Simulation summary

We ran DFT (PBE) on Ge2Si [P3m1] and found that its calculated maximum bandgap in the neighbourhood of the Fermi energy is 0.436 eV and its calculated E_LUMO − E_HOMO is 0.436 eV.

When a neutral Se vacancy (site 3 of 3) in In3GaTeSe3 [P3m1] (32-atom cell) is calculated with HSE06@PBE, the calculated maximum bandgap in the neighbourhood of the Fermi energy is 0.690 eV and the calculated E_LUMO − E_HOMO is 0.690 eV.

When a neutral Nb-on-Y antisite (site 1 of 2) in Y2TaNbO8 [C2] (24-atom cell) is calculated with DFT (PBEsol) (remark: doubtful: the moment doesn't fit the electron count, so bands are partly filled on this k-mesh), the calculated maximum bandgap in the neighbourhood of the Fermi energy is 2.874 eV and the calculated E_LUMO − E_HOMO is 0.000 eV.

When C substituting for N (site 1 of 8) in Ge3Si3N8 [Pm] (6.25% C) is calculated with HSEsol (remark: doubtful), the calculated maximum bandgap in the neighbourhood of the Fermi energy is 1.923 eV.

When Ba3SrH6N2Se12 [P-6] is calculated with HSE06@PBE (remark: doubtful), the calculated maximum bandgap in the neighbourhood of the Fermi energy is 0.729 eV.

We ran DFT (PBE) on I substituting for Se in Zn3SSeTe [P3m1] (1 in 4) and found that its calculated maximum bandgap in the neighbourhood of the Fermi energy is 0.272 eV and its calculated E_LUMO − E_HOMO is 0.000 eV.

We ran DFT-LDA on the point defect V(O)⁰ (site 1 of 5) in lanthanum metaphosphate [C2221, orthorhombic] (supercell size: 26 atoms) and found that its calculated maximum bandgap in the neighbourhood of the Fermi energy is 4.489 eV and its calculated E_LUMO − E_HOMO is 4.489 eV.

We ran LAK on Ni substituting for Mn in rutile MnF2 [P42/mnm] (1 in 8) and found that its calculated maximum bandgap in the neighbourhood of the Fermi energy is 2.565 eV and its calculated E_LUMO − E_HOMO is 2.565 eV. As measured, undoped MnF2 (rutile, P42/mnm) has a band gap of 9.0 eV.